Q: What does PBE0-D3(BJ)//ωB97X-D3(BJ) give for gaseous MnCp (name: (cyclopentadienyl)manganese) (remark: not checked against measurements)?
A: The EA_vert is 0.31 eV, the adiabatic electron affinity is 0.52 eV and the negative-ion vertical detachment energy is 1.01 eV.

Q: What does HSE06 give for Co at an interstitial site (Coᵢ) in O1 Zn1 (at the energy minimum of the migration path) (remark: a rival form or path lies close; the supercell may bias an open shell's anisotropy; a doubtful electronic state; not checked against measurements)?
A: The lowest principal value of the elastic dipole tensor for q = +2, E_F = E_VBM (positive = expansive) is 8.4 eV, the elastic dipole P_mid (intermediate eigenvalue, positive for outward expansion of the crystal), charge +2, E_F = VBM is 13.9 eV and the largest elastic dipole eigenvalue at charge +2, Fermi energy at the valence-band maximum (positive if the lattice expands) is 13.9 eV.

Q: What does HSE06 give for interstitial H in amorphous In-Ga-Zn-O with an In:Ga:Zn atomic ratio of 1:4:1 (Fermi level at the conduction band edge, relative to ½H₂) (remark: a learned potential made the glass; not checked against measurements; some of its traps are shallow in r2SCAN, and may ionise in a larger cell)?
A: The standard deviation of the defect formation energy across sites (q = -1) is 0.33 eV.

Task: estimate the rev-vdW-DF2 result for the band of the skeletal bend at Hf bonded to three Cl and two O (mixed with the antisymmetric Hf-O stretch of O bonded to three Hf; skeletal bend at Hf bonded to Cl and six O; the higher in wavenumber of 2 such; one mode per cell) at the reacting site after the step HfCl4 → HfCl3* + Cl* on pristine m-HfO₂(1̄11) surface (cell area 1.3 nm²) (remark: such values missed their lab check in r2SCAN+rVV10; the product may have lower forms; less sure, as it couples to atoms that were held).
Answer: harmonic normal-mode frequency 528 cm^-1